DFT results

r²SCAN predicts that the interstitially O-doped (011) twin boundary of C54-TiSi2 (areal solute density 0.88 atoms/nm², lattice parameters ordered a < b < c) (remark: not checked against measurements) has a segregation energy at the most favourable site relative to the corresponding bulk TiSi2 site, negative if bound of -0.79 eV.